Simulation summary

When HfCu2I6 (110) [P-1, no. 2] is calculated with r2SCAN+rVV10, the E_surf is 0.1 J/m^2. When TiZrSi3Se [Cmcm, no. 63] is calculated with r²SCAN, the compression modulus is 76 GPa. We ran r²SCAN on Al2MnO5 [Cc, no. 9] and found that its site magnetic moment (max.) is 2.42 Bohr magnetons, its magnetisation μ0M is 0.49 T and its min(E_non-FM) − EFM is 1 meV per magnetic atom. When Cu2Ba3LiSe2SF3 [Pmmn, no. 59] is calculated with HSE06, the formation energy per atom is -2.4 eV/atom. We ran r²SCAN on V17TmB36 (10-11) [P6/mmm, no. 191] and found that its E_surf is 2.5 J/m^2. When ScI [P4/nmm, no. 129] is calculated with r2SCAN+rVV10, the calculated density is 4.96 g/cc and the cohesive energy is 3.72 eV/atom. When WSrBaO5 [Pnma, no. 62] is calculated with r²SCAN, the compression modulus is 97 GPa. When the (011) surface of PtSi2 [Pnnm] (slab: large) is calculated with BEEF-vdW, on RPBE's structures, the ΔE_ads of H* (DFT, BEEF-vdW) is 0.12 eV, the BEEF-vdW adsorption energy of CO is -0.87 eV and the hydrogen adsorption energy minus CO adsorption energy calculated with the BEEF-vdW functional is 0.99 eV. We ran the study of a defect (r2SCAN+rVV10, along one configuration coordinate) on P on S's site in Zn2BeS3 [Cmc21] and found that its width of the acceptor-related luminescence band at room temperature is 0.38 eV and its HR factor of the defect is 9.7. We ran r²SCAN on Gd3Si2O8Br [Ima2] and found that its calculated density is 6.16 g/cc, its energy relative to the most stable decomposition products is 0 meV/atom and its cohesive energy is 6.63 eV/atom. When Tb2Br3 [C2/m, no. 12] is calculated with r2SCAN+rVV10, the calculated density is 6.29 g/cc and the energy relative to the most stable decomposition products is -16 meV/atom. We ran HSE06 on GdAsO4 [I41/a] and found that its calculated minimum vertical gap between the valence and conduction bands is 6.09 eV. We ran HSE06 on Mg3Cs4H10 [I4/mmm, no. 139] and found that its calculated minimum vertical gap between the valence and conduction bands is 4.48 eV. We ran GIPAW in r2SCAN-L, on the structure from r2SCAN on SnBeAg2S4 [I-4, no. 82] (element: Sn) and found that its largest span of ¹¹⁹Sn's shielding is 2 ppm. When Cd3BO3N [R3m, no. 160] is calculated with r²SCAN, the compression modulus is 116 GPa. When AuBaC8 [C2/m, no. 12] is calculated with r2SCAN+rVV10, the calculated density is 5.61 g/cc, the energy relative to the most stable decomposition products is 60 meV/atom, the cohesive energy is 6.89 eV/atom and the total density of states (TDOS) at EF is 0.19 per eV per atom.